With binary-encounter-Bethe (BEB) theory on Hartree-Fock orbitals with an ωB97M-V threshold, we obtain for gaseous S(OiPr)2 (name: diisopropoxosulfur) (remark: not checked against measurements) an E(σ_max) for electron-impact ionization of 80 eV.
With r2SCAN+rVV10, we obtain for acetylacetone (enol) adsorbed on fluorinated bixbyite Y2O3(111), with 9.3 F per nm² (undissociated, 0.52 molecules/nm²) (remark: one of several forms of this termination; at best metastable, as a reacted form is lower in r2SCAN+rVV10) a Q_Bader(adsorbate), net of -0.24 e and a vacuum-level change caused by the adsorbate of 0.01 eV.
With RPBE//rev-vdW-DF2, we obtain for the reaction Si(CH3)2(OC(CF3)(CHC(CF3)(O)))* → hfac* + Si(CH3)2* on Cu(111) (hfac: hexafluoroacetylacetonate) (remark: the top lies below the separated reactants or products) an activation energy from the adsorbed reactant of -0.22 eV.
With G0W0@ωB97X-D3(BJ)//ωB97X-D3(BJ), we obtain for gaseous Ru(allyl)I (name: (allyl)iodoruthenium) (remark: not checked against measurements) an EB of occupied level 13 (numbered from the HOMO, degenerate levels grouped) of 10.8 eV, an EB of occupied level 14 (numbered from the HOMO, degenerate levels grouped) of 11.2 eV, an EB of occupied level 15 (numbered from the HOMO, degenerate levels grouped) of 12.3 eV, an EB of occupied level 16 (numbered from the HOMO, degenerate levels grouped) of 12.4 eV, an EB of occupied level 17 (numbered from the HOMO, degenerate levels grouped) of 14.2 eV and an EB of occupied level 18 (numbered from the HOMO, degenerate levels grouped) of 14.7 eV.
With PBEsol on HSE06 geometries, we obtain for a Cr dopant on a Ti site in rutile titanium dioxide in P4_2/mnm (charge +1, spin 1/2, about C1 symmetry, nucleus: O with 1 Cr at 1.62 Å and 2 Ti at 2.22 Å, 1.62 Å from the atom with the most spin) a ¹⁷O Fermi contact term of 4.89 MHz, an anisotropic ¹⁷O hyperfine coupling constant b (A∥ = a + 2b) of 3.05 MHz, a CQ(¹⁷O) of -0.78 MHz and an integrated spin magnetization in the atom's Voronoi volume of -0.067 electrons.
With HSE06, we obtain for a Si atom (bonded to 3 Si at 2.37 to 2.38 Å; 0.0 Å from the defect's centre; 1.2 Å into the Si from the interface) at a Si dangling bond (backed by three Si, a centre of the Pb family) (charge -1; 1.2 Å into the Si from the interface) in a stack of SiO2 on (111) silicon (model 2) (remark: one small model of the interface) a ground-state intrinsic atomic orbital charge q_IAO of Si of -0.26 e.
With HSE06 ΔSCF on r2SCAN+rVV10 geometries, we obtain for a C atom (bonded to H, 2 C and Mo; one of 12 alike) of intact adsorbed Mo(C6H6)2 on dried amorphous SiO2 surface with strained, exposed Si and a free OH density of 1.4 nm⁻² (surface concentration Γ = 0.69 nm⁻²) (remark: not checked against measurements; one small patch, and a learned potential made the glass; the surface is metastable, as it has a lower form) a core-level C 1s binding-energy shift (relative to C bonded to H, 2 C and Mo in gaseous Mo(C6H6)2) of 1.23 eV.
Calculations on a Cr interstitial in zinc-blende SiGe (an ordered alloy, charge +1, spin 5/2, about Td symmetry, nucleus: Si with 4 Ge at 2.40 Å, 4.62 Å from the atom with the most spin, mean of 12 alike) with DD-PBE0 on HSE06 geometries (remark: the isotropic part lacks core polarization) yield a Fermi-contact hyperfine coupling a for silicon-29 of -3.05 MHz and a ²⁹Si dipolar hyperfine coupling T (A∥ = a_iso + 2T) of -0.20 MHz.